DFT results

PaAg2Rb2Se4 (C2/m); r²SCAN+rVV10; cell volume per atom 28.1 Å3/atom